Calculations on trigonal CdMg5Te6 in P3m1, No. 156 with HSE12s yield a theoretical VBM–CBM gap of 2.59 eV. With r²SCAN, we obtain for Pt3Ir2CuAl6 in Cmmm a volumetric mass density of 11.95 g/cm³, a mean nearest-neighbour distance of 2.627 Å, a unit-cell edge length a of 5.721 Å, a lattice parameter b of 17.41 Å, a c-axis lattice parameter of 3.336 Å and a ⟨dNN⟩ (Ir site, 14-fold coordination) of 2.806 Å. With r²SCAN, we obtain for orthorhombic Al2ZnN in Cmcm, No. 63 an E_f of -0.39 eV per atom. With MACE-MPA-0 (machine-learned potential), we obtain for hexagonal Gd6CoTe2 in P-62m, No. 189 (-1% strain applied along the [0001] axis) a strain energy per atom of 0.612 meV/atom and a uniaxial stress (+ tensile, − compressive) of -0.729 GPa. With PET-OMat-S (machine-learned potential), we obtain for cubic VPt7 in Fm-3m, No. 225 an E_f of -0.21 eV per atom. Calculations on Co9B2Ge4 in I-42m (+3% uniaxial strain along [001]) with GGA-PBEsol yield a magnetic moment per atom of 0.31 μ_B/atom. Calculations on Pd6Ni2AuSn3 in C2/m with MACE-MPA-0 (machine-learned potential) (remark: without LO-TO splitting) yield a highest optical phonon frequency at Γ of 195 cm-1. Calculations on orthorhombic Cu2CoI4 in Fmm2, No. 42 with TPSS (remark: doubtful: it includes the strain energy of another functional's geometry) yield an E_f of -0.13 eV per atom.